1. TiMo (space group Cmmm), (010) slab, t_film = 9.3 Å: PBEsol surface energy 2.39 J/m2
2. NaAlSi (space group P4/nmm), point defect O_i^{×}, 24-site supercell: BLYP density of states within about 0.4 eV of the Fermi level 0.161 states/eV per atom
3. Sr4Pt3AuAs4 (space group Pmm2), point defect Va_As^{×} (site 3 of 4), 24-site supercell: PBE density of states within about 0.4 eV of the Fermi level 0.462 states/eV per atom
4. InGa2N3 (space group P3m1), point defect Mg_Ga (site 2 of 4), 25% Mg doping: PBEsol (remark: doubtful) net spin moment of the cell 0.490 μB, largest spin moment on one atom 0.387 μB
5. GeSnC2 (space group R3m), (11-20) slab, t_film = 6.8 Å: PBE work function 4.24 eV
6. InGaS2 (space group R3m), sheet, 3 layers: PBE+D3 (remark: doubtful) electron affinity 5.08 eV
7. TaW2Mo (space group Cmm2), (010) slab, t_film = 11.3 Å: PBEsol mean distance to the nearest neighbour 2.706 Å, distance between the film's outermost nuclei 9.143 Å, shortest distance between two atoms 2.671 Å
8. wolframite-type InTaO4, (001) slab, t_film = 10.4 Å: r2SCAN+rVV10 ionization potential 7.05 eV
9. BaSrZnWO6 (space group F-43m): LDA (VWN) (remark: doubtful: it includes the strain energy of another functional's geometry) energy of mixing from Ba2ZnWO6 and Sr2ZnWO6 in the Fm-3m structure 5.352 meV/atom
10. zinc-blende SiGe, (110) slab, 3.9 Å film with H-terminated surfaces: HSE06@PBE computed band gap 2.86 eV [lab value: Si0.5Ge0.5 (alloy, amorphous): optical gap 1.43 eV (film, hydrogenated a-Si,Ge:H, about 50 at.% Ge, magnetron sputtered, Tauc plot)]
11. CuAu-ordered Ga2PAs (space group P-4m2), Si substituting for P, 1 in 8: PBEsol lattice constant a 3.930 Å, lattice constant c 5.557 Å, mean distance from the doped site to its 4 nearest neighbours 2.379 Å, change in volume per atom 0.549 %
12. ZnGeAs2 (space group R3m), point defect As_Ge^{×}, 28-atom simulation cell, with respect to the elemental phases: PET-OMAD-S (machine-learned potential) formation energy 0.76 eV